Simulation summary

With G0W0@ωB97X-D3(BJ)//ωB97X-D3(BJ), we obtain for gaseous ZnCl(OMe) (name: chloro(methoxo)zinc) a binding energy of occupied level 1 counted down from the HOMO, degenerate levels counted once of 10.4 eV.
Calculations on La on Ti's site in TiSi [Pnma] with PBEsol on r2SCAN geometries (remark: not checked against measurements) yield a solution energy of La relative to bulk La and bulk Ti of 3.18 eV.